First-principles data

Q: What does r2SCAN on r2SCAN+rVV10 geometries give for an F atom (bonded to N; one of 3 alike) of intact adsorbed NF3 on bare monoclinic HfO2(-111) (coverage 0.76 per nm²) (remark: at best metastable, as a reacted form is lower)?
A: The net Bader charge of the fluorine atom in the ground state is -0.28 e.

Task: estimate the r²SCAN result for the La-vacancy pair ($\mathrm{La_{Ca}}$–$\mathrm{V_{Ca}}$) in fluorite calcium fluoride (charge -1, atom: F with 1 La at 2.30 Å and 2 Ca at 2.30 Å, 2.3 Å from the defect).
Answer: net Bader charge on F in the ground state -0.81 e and Bader charge difference Δq of F (defective minus pristine crystal) 0.04 e

Q: What does r2SCAN on r2SCAN+rVV10 geometries give for an F atom (bonded to 3 Pd of the surface; one of 2 alike) of reacted ClF3 (split into Cl (on Pd) and 3 × F (on Pd)) on bare Pd(111) (coverage 0.95 per nm²) (remark: other products may be lower)?
A: The net Bader charge of the fluorine atom in the ground state is -0.62 e, the F Bader charge (core-hole state, incl. hole charge) is -0.04 e, the gain in QTAIM electron population of the adsorbate due to the core hole (exaggerates the charge transfer) is 0.47 and the range of initial-state F 1s core-level shifts among like atoms (max − min) is 0.18 eV.

Task: estimate the r2SCAN on r2SCAN+rVV10 geometries result for an F atom (bonded to 2 Al of the surface; F-surface Al 1.90 to 1.91 Å) of reacted F2 (split into 2 × F (on Al)) on a-Al$_2$O$_3$ (7.2 F/nm²) (adsorption density 0.90 nm⁻²) (remark: one small patch, and a learned potential made the glass; the surface is metastable, as it has a lower form; other products may be lower).
Answer: net Bader charge of the fluorine atom in the ground state -0.88 e, F Bader charge (core-hole state, incl. hole charge) -0.05 e and gain in QTAIM electron population of the adsorbate due to the core hole (exaggerates the charge transfer) 0.18

Task: estimate the r2SCAN on r2SCAN+rVV10 geometries result for an F atom (bonded to Si of the surface) of reacted BF3 (split into BF2 (on Ge) and F (on Si)) on pristine Si$_{0.5}$Ge$_{0.5}$(100) with buckled dimers in a p(2×2) arrangement (adsorption density 0.82 nm⁻²) (remark: one random arrangement of the alloy; other products may be lower).
Answer: net Bader charge of the fluorine atom in the ground state -0.86 e, F Bader charge (core-hole state, incl. hole charge) -0.06 e and gain in QTAIM electron population of the adsorbate due to the core hole (exaggerates the charge transfer) 0.15